compound  space group  case  theory  remark  result
tantalum tungsten oxide Ta2WO8  #8  +2.25% biaxial strain in (001), no Poisson relaxation  SevenNet-0 (machine-learned potential)  doubtful  energy difference ΔE with respect to the unstrained lattice 23.87 meV per atom; average in-plane stress (σ_xx + σ_yy)/2 (tensile > 0) 11.29 GPa
cesium thallium vanadium selenide Cs2TlVSe4  #121  uniaxially strained by -0.75% along [110]  PBEsol  without LO-TO splitting  highest phonon wavenumber at q = 0 (without LO–TO splitting) 381 cm⁻¹